DFT results

KNa2Sb (Fm-3m) by PET-MAD-S 1.6 (machine-learned potential) => lattice thermal conductivity (κ_xx + κ_yy + κ_zz)/3 at 300 K 1.418 W/m·K, average κ_L at 300 K (isotopically pure) 1.420 W/m·K
Zr2RuC (P63/mmc) by AM05 => formation enthalpy -0.5 eV per atom